1. Si40O70 model of amorphous SiOₓ with x = 1.75, reaction Si-Si + HBr → Si-Br + H-Si of one molecule with one Si-Si bond, at one 2.32 Å bond picked for a low transition state, with the attacked Si bonded to 3 O and 1 Si, and the leaving Si to 3 O and 1 Si at angles of 104°, 114° and 115° to the bond, in the product: r2SCAN+rVV10 (remark: the glass is a bond-switching model; other bonds change too) attacked-Si Bader charge 3.08 e, net atomic charge of the leaving Si from Bader analysis 3.16 e, Bader charge q of the Br from the incoming molecule -0.64 e, atoms-in-molecules (AIM) net charge of the transferred hydrogen -0.75 e
2. Si40O40N18C10H14 model of amorphous SiOCN with 11 at.% hydrogen, reaction Si-C + HBr → Si-Br + H-C of one molecule with one Si-C bond, at one 1.88 Å bond picked as typical, with the attacked Si bonded to 2 O, 1 N and 1 C, and the leaving C to 2 H and 2 Si at angles of 106°, 106° and 129° to the bond, in the product: r2SCAN+rVV10 (remark: the glass is a bond-switching model) attacked-Si Bader charge 3.04 e, net atomic charge of the leaving C from Bader analysis -0.74 e, Bader charge q of the Br from the incoming molecule -0.66 e, atoms-in-molecules (AIM) net charge of the transferred hydrogen -0.09 e
3. amorphous Si4O5N2, reaction Si-O + HCl → Si-Cl + H-O of one molecule with one Si-O bond, at one 1.61 Å bond picked as typical, with the attacked Si bonded to 2 O and 2 N, and the leaving O to 2 Si at an angle of 167° to the bond, at the transition state: r2SCAN+rVV10 (remark: a learned potential made the glass; the highest of 2 saddles; a higher saddle may lie on the way) attacked-Si Bader charge 3.12 e, net atomic charge of the leaving O from Bader analysis -1.58 e, Bader charge q of the Cl from the incoming molecule -0.75 e, atoms-in-molecules (AIM) net charge of the transferred hydrogen 0.64 e
4. a-SiC:H with 42 at.% H (modeled as Si40C44H60), reaction Si-CH3 + H2S → Si-SH + CH4 of one molecule with one Si-CH3 bond, one representative bond (d = 1.86 Å), attacked Si with 4 C neighbours, leaving C with 3 H and 1 Si neighbours at 107°, 113°, 114° to the bond, no molecule present: r2SCAN+rVV10 (remark: the glass is a bond-switching model) attacked-Si Bader charge 2.75 e, net atomic charge of the leaving C from Bader analysis -0.76 e